DFT results

Within r2SCAN meta-GGA, orthorhombic Nb2Co2Ga in Immm is found to have a 4d-projected electron count per Nb site in the occupied bands of 4.2, a centroid of the occupied Nb 4d PDOS (E_F = 0) of -2.50 eV, a 3d-projected electron count per Co site in the occupied bands of 7.9, a centroid of the occupied Co 3d PDOS (E_F = 0) of -2.13 eV, a 4s-projected electron count per Ga site in the occupied bands of 1.1 and a centroid of the occupied Ga 4s PDOS (E_F = 0) of -7.61 eV.
Within r2SCAN meta-GGA, hexagonal LuPtIn in P-62m is found to have a 5s-projected electron count per In site in the occupied bands of 1.1, a centroid of the occupied In 5s PDOS (E_F = 0) of -6.14 eV, a 5p-projected electron count per In site in the occupied bands of 2.3 and a centroid of the occupied In 5p PDOS (E_F = 0) of -2.99 eV.
orthorhombic LaRhZn in Pnma was studied in r2SCAN meta-GGA, where its 5d-projected electron count per La site in the occupied bands equals 2.4, its centroid of the occupied La 5d PDOS (E_F = 0) equals -2.42 eV, its 4f-projected electron count per La site in the occupied bands equals 0.2, its centroid of the occupied La 4f PDOS (E_F = 0) equals -1.82 eV, its 4d-projected electron count per Rh site in the occupied bands equals 8.5 and its centroid of the occupied Rh 4d PDOS (E_F = 0) equals -2.28 eV.
Within r2SCAN+U, pauflerite (vanadyl sulfate) is found to have a 3d-projected electron count per V site in the occupied bands of 3.0, a normalized first moment of the occupied V 3d projected density of states about the VBM of -3.17 eV, a 3p-projected electron count per S site in the occupied bands of 1.2, a normalized first moment of the occupied S 3p projected density of states about the VBM of -7.55 eV, a 2p-projected electron count per O site in the occupied bands of 4.8 and a normalized first moment of the occupied O 2p projected density of states about the VBM of -4.03 eV.
Within r2SCAN meta-GGA, tetragonal RhPt12Ga3 in P4/mmm is found to have a 4d-projected electron count per Rh site in the occupied bands of 8.1, a centroid of the occupied Rh 4d PDOS (E_F = 0) of -2.87 eV, a 5d-projected electron count per Pt site in the occupied bands of 8.9, a centroid of the occupied Pt 5d PDOS (E_F = 0) of -3.55 eV, a 4s-projected electron count per Ga site in the occupied bands of 1.2 and a centroid of the occupied Ga 4s PDOS (E_F = 0) of -7.20 eV.
Within r2SCAN+rVV10, rhombohedral Rb3Sc3PaS8 in R-3m is found to have a 3p-projected electron count per S site in the occupied bands of 4.8 and a normalized first moment of the occupied S 3p projected density of states about the VBM of -3.72 eV.
trigonal Cs3BiPa2O9 in P-3m1 was studied in r2SCAN meta-GGA, where its 6d-projected electron count per Pa site in the occupied bands equals 1.7, its normalized first moment of the occupied Pa 6d projected density of states about the VBM equals -2.75 eV, its 5f-projected electron count per Pa site in the occupied bands equals 1.5, its normalized first moment of the occupied Pa 5f projected density of states about the VBM equals -1.48 eV, its 2p-projected electron count per O site in the occupied bands equals 4.8 and its normalized first moment of the occupied O 2p projected density of states about the VBM equals -1.50 eV.
orthorhombic RuIr3Cu2B3 in Amm2 was studied in r2SCAN meta-GGA, where its 4d-projected electron count per Ru site in the occupied bands equals 7.2, its centroid of the occupied Ru 4d PDOS (E_F = 0) equals -3.26 eV, its 5d-projected electron count per Ir site in the occupied bands equals 7.9, its centroid of the occupied Ir 5d PDOS (E_F = 0) equals -3.76 eV, its 3d-projected electron count per Cu site in the occupied bands equals 9.8 and its centroid of the occupied Cu 3d PDOS (E_F = 0) equals -2.72 eV.
Within r2SCAN meta-GGA, rhombohedral Sc4Rh2PdAu in R-3m is found to have a 3d-projected electron count per Sc site in the occupied bands of 1.8, a centroid of the occupied Sc 3d PDOS (E_F = 0) of -2.54 eV, a 4d-projected electron count per Rh site in the occupied bands of 8.5, a centroid of the occupied Rh 4d PDOS (E_F = 0) of -2.65 eV, a 4d-projected electron count per Pd site in the occupied bands of 9.3 and a centroid of the occupied Pd 4d PDOS (E_F = 0) of -3.85 eV.
SrCoTeO5 in C2/c was studied in r2SCAN+U, where its 3d-projected electron count per Co site in the occupied bands equals 7.2, its normalized first moment of the occupied Co 3d projected density of states about the VBM equals -2.61 eV, its 5s-projected electron count per Te site in the occupied bands equals 0.7, its normalized first moment of the occupied Te 5s projected density of states about the VBM equals -10.34 eV, its 5p-projected electron count per Te site in the occupied bands equals 1.2 and its normalized first moment of the occupied Te 5p projected density of states about the VBM equals -6.24 eV.
Within r2SCAN meta-GGA, rhombohedral silica in R-3 is found to have a 3p-projected electron count per Si site in the occupied bands of 0.9, a normalized first moment of the occupied Si 3p projected density of states about the VBM of -4.56 eV, a 2p-projected electron count per O site in the occupied bands of 5.2 and a normalized first moment of the occupied O 2p projected density of states about the VBM of -2.71 eV.
CrPd4Cu in P4/mmm was studied in r2SCAN meta-GGA, where its 3d-projected electron count per Cr site in the occupied bands equals 4.8, its centroid of the occupied Cr 3d PDOS (E_F = 0) equals -1.96 eV, its 4d-projected electron count per Pd site in the occupied bands equals 9.3, its centroid of the occupied Pd 4d PDOS (E_F = 0) equals -2.74 eV, its 3d-projected electron count per Cu site in the occupied bands equals 9.8 and its centroid of the occupied Cu 3d PDOS (E_F = 0) equals -2.11 eV.